SevenNet-l3i5 (machine-learned potential) run on orthorhombic CaBiO2I (space group Cmcm) (remark: without LO-TO splitting) finished: top zone-centre optical mode = 520 1/cm
GGA-PBEsol run on orthorhombic ZnHg2Te3 (space group Cmc21) finished: E_form = -0.22 eV per atom
HSE06 run on (010) orthorhombic Nb2IrPdSi2 surface (space group Pmc21), d_slab = 22.0 Å (remark: doubtful: it includes the strain energy of another functional's geometry) finished: surface energy = 3.01 J m-2
r2SCAN+D3(BJ) run on beta-KP2SbSe6 (space group P21), neutral antisite Se on the Sb sublattice (Se(Sb)), 40 atoms per supercell finished: total spin moment m_s of the cell = 1 Bohr magnetons, largest local magnetic moment (spin contribution) = 0.276 Bohr magnetons
r²SCAN run on rhombohedral RbNa2AcI6 (space group R3), Ti replacing Ac (Ti(Ac)), 1 out of 4 finished: total spin moment m_s of the cell = 1 Bohr magnetons, largest local magnetic moment (spin contribution) = 1.001 Bohr magnetons
optB88-vdW run on orthorhombic W2MoCo3 (space group Pmm2), neutral Co monovacancy (V(Co)) (next to 6 Co, 1 Mo and 5 W), supercell size: 36 atoms, reference: pure elements (remark: doubtful: it includes the strain energy of another functional's geometry) finished: formation energy E_f = 1.60 eV
DD-r2SCANH run on monoclinic BiTeO3I (space group P21/c), neutral antisite Te on the I sublattice (Te(I)), 24 atoms per supercell finished: calculated energy of the lowest unoccupied state relative to the highest occupied state = 1.984 eV, total spin moment m_s of the cell = 1 Bohr magnetons, largest local magnetic moment (spin contribution) = 0.614 Bohr magnetons
HSE06 run on (010) orthorhombic IrSi surface, d_slab = 8.1 Å (remark: doubtful: it includes the strain energy of another functional's geometry) finished: surface energy = 2.15 J m-2
GGA-PBEsol run on rocksaline MgMoN2, W replacing Mo (W(Mo)), 1 out of 8 finished: substitution energy E_sub = -0.09 eV
HSE06 run on rhombohedral PtPd3In4 (space group R3), neutral antisite Pd on the In sublattice (Pd(In)) (next to 6 In, 6 Pd and 1 Pt), supercell size: 32 atoms, reference: pure elements (remark: doubtful: it includes the strain energy of another functional's geometry) finished: formation energy E_f = 1.30 eV
HSE06 run on post-perovskite MgGeO3 (space group Cmcm), (110) surface, 8.1 Å film finished: EA = 3.34 eV
SG4 run on orthorhombic MoP2 (space group Cmc21), In replacing Mo (In(Mo)), 1 out of 12 finished: DOS within ~0.4 eV of E_F = 0.262 states/eV per atom
HSE06 run on tetragonal Cd6ZnS7 (space group I-4m2), neutral S monovacancy (V(S)) (site 3 of 4), supercell size: 28 atoms, reference: pure elements finished: formation energy E_f = 2.90 eV
r²SCAN run on orthorhombic LaHfCo10 (space group Pmmm), neutral Co monovacancy (V(Co)) (site 2 of 5), 24 atoms per supercell finished: average displacement of first-nearest-neighbor atoms away from the defect site = 0.034 angstrom, maximum host-atom displacement Δr_max = 0.058 angstrom
rVV10 run on trigonal W2MoVTe8 (space group P3m1), Sb replacing Te (Sb(Te)) (site 3 of 8), 1 out of 24 (remark: doubtful: the moment doesn't fit the electron count, so bands are partly filled on this k-mesh) finished: calculated energy of the lowest unoccupied state relative to the highest occupied state = 0.000 eV
GGA-PBEsol run on (001) tetragonal Cu4MnTe4 surface (space group I-42m), d_slab = 17.7 Å finished: surface energy = 0.58 J m-2
r2SCAN+rVV10 run on tetragonal LaMn2Al2C (space group P4/mmm), neutral Al monovacancy (V(Al)), supercell size: 24 atoms, reference: pure elements finished: formation energy E_f = 1.48 eV
HSE06 run on tetragonal CsCl2 (space group I4/mmm), neutral interstitial Ar (Ar(i)), 30-atom supercell, Cl-rich conditions finished: formation energy E_f = 0.10 eV
HLE17 run on rhombohedral Ca2Rh3Zn (space group R-3m), neutral antisite Zn on the Rh sublattice (Zn(Rh)), 24 atoms per supercell finished: DOS within ~0.4 eV of E_F = 0.542 states/eV per atom
GGA-PBEsol run on (11-20) hexagonal ScZn2 surface (space group P6/mmm), d_slab = 4.3 Å finished: surface energy = 1.54 J m-2
AM05 run on C54 RuAl2, Os replacing Ru (Os(Ru)), 1 out of 8 (remark: doubtful: it includes the strain energy of another functional's geometry) finished: substitution energy E_sub = 0.42 eV
LDA run on monoclinic ScBiSb2S3Te3 (space group Pm) (remark: doubtful: it includes the strain energy of another functional's geometry) finished: enthalpy of mixing ΔH_mix from the Pm end members Bi2Sb2S3Te3 and Sc2Sb2S3Te3 = -5.209 meV atom⁻¹
optB86b-vdW run on (10-11) trigonal Pt2Ag surface (space group P-3m1), d_slab = 13.6 Å (remark: doubtful: it includes the strain energy of another functional's geometry) finished: surface energy = 1.90 J m-2
r²SCAN run on (110) tetragonal Ta4Nb5Rh surface (space group P4/mmm), d_slab = 9.2 Å finished: electron work function = 4.59 eV
SOGGA run on VMo, film with its surfaces parallel to the (001) planes, ~12 Å thick ({100} of the parent cubic lattice), outermost Mo replaced by W finished: DOS within ~0.2 eV of E_F = 1.254 states/eV per atom
GGA-PBEsol run on triclinic Zn12Sb5As3O24 (space group P1) finished: compression modulus = 22 GPa
HSE06 run on (110) cubic MgPtPdAl surface (space group F-43m), d_slab = 13.1 Å (remark: doubtful: it includes the strain energy of another functional's geometry) finished: surface energy = 1.20 J m-2
LDA run on BeTl2SiTe4 (space group I-42m), (100) surface, 4.2 Å film finished: EA = 4.76 eV
GGA-PBEsol run on (110) monoclinic HgPb2Br4 surface (space group C2/m), d_slab = 12.7 Å finished: surface energy = 0.16 J m-2
r²SCAN run on triclinic Ba2LaRuO6 (space group P-1), Hf replacing La (Hf(La)), 1 out of 4 (remark: not the ground state) finished: a = 5.999 angstrom, cell length b = 5.978 angstrom, lattice constant c = 5.997 angstrom, average bond length at the dopant site (6 nearest neighbors) = 2.118 angstrom, volume change per atom = -3.011 %
PET-OMat-S (machine-learned potential) run on cubic Ta3NbNi16Al4 (space group P-43m) finished: ω_max(Γ) of the simulation cell = 421.3 1/cm
HSE06 run on orthorhombic SnGe6 (space group Imm2) finished: DOS within ~0.4 eV of E_F = 0.016 states/eV per atom